DFT results

MACE-MPA-0 (machine-learned potential) gives the (010) surface of monoclinic AlGaNSb (Cc) (film thickness 7.5 Å) a surface energy per unit area of 0.45 J/m².
r2SCAN gives the (010) surface of monoclinic Ga4N2PAs (Cm) (film thickness 5.3 Å) a surface energy per unit area of 0.53 J/m².
MACE-MPA-0 (machine-learned potential) predicts that the (100) surface of tetragonal actinium oxychloride (AcOCl) (P4/nmm) (film thickness 10.5 Å) has a surface energy per unit area of 0.65 J/m².
SevenNet-0 (machine-learned potential) gives the (110) surface of cubic MoVNb2 (Fm-3m) (film thickness 11.2 Å) a surface energy per unit area of 2.52 J/m².
BEEF-vdW gives the (10-10) surface of Hf2V3Fe (P63/mmc) (13.3 Å film) (remark: doubtful: it includes the strain energy of another functional's geometry) a surface energy per unit area of 2.51 J/m².
r2SCAN gives the (110) surface of half-Heusler ErAuSn (F-43m) (4.7 Å film) a surface energy per unit area of 1.16 J/m².
HSE06 gives the (10-10) surface of hexagonal CuHf6Te2 (P-62m) (film thickness 6.5 Å) (remark: doubtful: it includes the strain energy of another functional's geometry) a surface energy per unit area of 1.39 J/m².
WC predicts that the (11-20) surface of Pt3Ni4 (R3m) (6.6 Å film) (remark: doubtful: it includes the strain energy of another functional's geometry) has a surface energy per unit area of 2.63 J/m².